First-principles data

Q: What does HISS give for N on O's site in amorphous In-Zn oxide (In:Zn = 1:3) (remark: a learned potential made the glass; not checked against measurements, and a related check on crystals missed; a single hole may be bound too weakly)?
A: The standard deviation over sites of the effective correlation energy U is 0.39 eV.

Task: estimate the PBE0-D3(BJ)//ωB97X-D3(BJ) result for the gas-phase reaction e + SiCl3(O2CH) → SiCl2(O2CH) + Cl⁺ + 2e (remark: not checked against measurements).
Answer: thermochemical reaction threshold ΔE(0 K) 17.61 eV

Q: What does HSE06 on r2SCAN geometries give for the 96 O atoms in non-crystalline In–Ga–Zn oxide with [In]:[Ga]:[Zn] = 5:1:3 (quenched sample no. 4, free of defects) (remark: such values missed their lab check; a learned potential made the glass)?
A: The average absolute nuclear quadrupole coupling constant C_Q of ¹⁷O across all sites is 3.24 MHz, the ¹⁷O QCC C_Q (mean magnitude over the 28 oxygen atoms coordinated to 3 metal centers) is 5.09 MHz and the ¹⁷O QCC C_Q (mean magnitude over the 68 oxygen atoms coordinated to 4 metal centers) is 2.48 MHz.

Q: What does r2SCAN+rVV10 give for one Sc atom on free-standing pristine hexagonal bilayer SiO2 (at the transition state for passing through)?
A: The perpendicular distance from the mid-plane of the sheet is 0.53 Å, the electrons lost by Sc according to Bader charge analysis is 0.60 e, the Hirshfeld-partitioned spin magnetization on Sc is 1.88 μB, the total spin moment M_tot is 3 μB, the nearest-neighbour Sc–O distance is 2.61 Å and the nearest-neighbour Sc–Si distance is 2.87 Å.

Task: estimate the HSE06-D3(BJ)//r2SCAN+rVV10 result for the reaction C6H11* + H2O → C6H12O + H* at a full inhibitor layer of 3-hexyne (bound by hexyne + H* → C6H11*; 3.0 per nm²) on monoclinic ZrO2(-111), hydroxylated (4.5 bridging OH per nm²) (supercell area of 1.33 nm²) (remark: r2SCAN+rVV10 missed its lab check on layers' densities and losses).
Answer: energy of the adsorbed products relative to the separated reactants -0.21 eV, overall energy change of reaction from isolated reactants to isolated products 0.63 eV and by-product desorption energy 0.84 eV

Task: estimate the DFT-LDA result for Ce-substituted Hf0.5Zr0.5O2 (monoclinic, P21/c) with a Ce cation fraction of 6.25% (0% biaxial strain relative to the polar phase's (001) plane, lowest-energy orientation for this phase, one Hf15Zr15Ce2O64 SQS cell) (remark: not checked against measurements).
Answer: energy relative to the polar orthorhombic Pca2_1 film -24.0 meV per formula unit

Q: What does rev-vdW-DF2 give for CH2C(CH)CH adsorbed on Si-terminated hexagonal MoSi2(10-11)?
A: The net charge of the adsorbed species by Bader analysis is -2.29 e, the ΔWF on adsorption, 1.07 nm² per adsorbate is -0.40 eV and the maximum harmonic vibrational wavenumber of the adsorbate is 3039 cm⁻¹.

Q: What does PBE0-D3(BJ)//ωB97X-D3(BJ) give for the gas-phase oxidative addition Ru(chd)(CO)2 + SiH2Cl2 → RuH(SiHCl2)(chd)(CO)2 (chd: 1,3-cyclohexadiene) (remark: the same calculation in ωB97M-V missed its lab check on transition metals' reaction enthalpies; a species has a lower, rearranged form; the bond is only partly broken in the product)?
A: The reaction enthalpy ΔHr (298 K) is -131.4 kJ mol⁻¹.

Task: estimate the r2SCAN-D4/SMD//B3LYP-D4 result for the oxidative attack of HOCl on the Si–Si bond of Si(SiH3)2(OH)–SiH3 (a cluster representing silicon) in water (+3 explicit H2O, 1 M etchant, 1-step oxidation) (remark: this method missed its lab check).
Answer: maximum Gibbs energy rise from the reactants or any minimum to a later transition state at 25 °C 52.7 kJ mol⁻¹ and log10 of the reaction rate per bond in 1/s from the Eyring equation at 25 °C with 1 M etchant 3.6

Task: estimate the HSE result for W_As in monoclinic As2 Se3 (C2/m) (Wyckoff letter i, multiplicity 4, bonded to 6 Se, mean bond length 2.68 Å).
Answer: W–Se nearest-neighbour bond length for charge +3 2.32 Å, displacement of W from the lattice site in charge state +3 0.04 Å, W–Se nearest-neighbour bond length for charge +1 2.56 Å, displacement of W from the lattice site in charge state +1 0.17 Å, W–As nearest-neighbour bond length for charge -1 2.59 Å and displacement of W from the lattice site in charge state -1 0.58 Å

Q: What does rev-vdW-DF2 give for the Ti(C2H5)Cl3* → Ti(C2H4)Cl3* + H* step on the Al-terminated γ-TiAl(110) slab (remark: this method missed its lab check; further bonds break past the saddle)?
A: The transition-state energy relative to the adsorbed reactant is 0.88 eV.

Q: What does ωB97M-V//ωB97X-D3(BJ) give for the gas-phase dissociation TiCl3(NHtBu) → TiCl3 + NHtBu (remark: not checked against measurements)?
A: The BDE(0 K) is 3.16 eV.